Simulation summary

Ir3Co (#139)
functional: r²SCAN
average QTAIM charge of Co: 0.60 e
average QTAIM charge of Ir: -0.20 e